Calculated properties

- bcc Fe in Im-3m: DFT (LDA) net magnetization 2.16 Bohr magnetons per atom; vs experiment: saturation moment per atom = 2.22 μB (from saturation magnetisation)
- CdPbSeTe(11-20) surface in No. 160, 4.3-Å-thick slab: DFT-HSE06 VBM depth below vacuum 5.56 eV
- arsenopyrite (FeAsS), (100) surface, 15.6-Å-thick slab: DFT-PBE (remark: doubtful) VBM depth below vacuum 4.86 eV
- Ga6InAlN8 in No. 1: PBEsol+D3 (remark: doubtful: it includes the strain energy of another functional's geometry) heat of formation -0.82 eV per atom
- W3S5Se in No. 8, two-dimensional crystal, 1 layer thick: PBE+D3(BJ) (remark: doubtful) VBM depth below vacuum 5.42 eV
- ordered W0.5Mo0.5Se2 in No. 12, two-dimensional crystal, 1 layer thick: vdW-DF-C09 electron affinity (EA) 4.05 eV
- ordered Hf0.5Ti0.5N(001) surface in No. 59, 10.5-Å-thick slab: DFT-PBE average DOS within approximately ±0.2 eV of the Fermi level 0.428 states/eV per atom
- cubic AlN(110) surface in No. 216, 6.2-Å-thick slab: DFT-PBEsol electron affinity (EA) 3.33 eV; vs experiment: AlN (P63mc): electron affinity = 1.9 eV
- Cu(110) surface, 3.8-Å-thick slab: MACE-MPA-0 (machine-learned potential) surface energy σ 1.53 J m-2; vs experiment: Cu (Fm-3m): mean surface energy = 1.65 J/m² (solid-vapor)
- Sn2HgAu9(100) surface in No. 5, 8.7-Å-thick slab: DFT-PBE average DOS within approximately ±0.2 eV of the Fermi level 0.311 states/eV per atom
- Al4ScYN6 in No. 6: PET-MAD-S 1.6+D3(BJ) (machine-learned potential) atomic volume 10.0 A^3/atom
- In7Sb7S7P2Te12 in P1, close pair: r2SCAN+D3(BJ) shortest P–P distance 4.380 Å